Task: estimate the DFT (r2SCAN) result for Y<sub>3</sub>AgAl<sub>3</sub>Ge<sub>2</sub> (space group P-62m).
Answer: ħω_p (intraband, unscreened) 3.25 eV, minimum unscreened plasma energy over polarizations 2.61 eV, energy of the lowest plasmon mode 14.85 eV, opaque-surface solar absorptance α<sub>sol</sub> 44 %, daylight transmission at 10 nm thickness 22 % and hyperbolic bandwidth 0.00 eV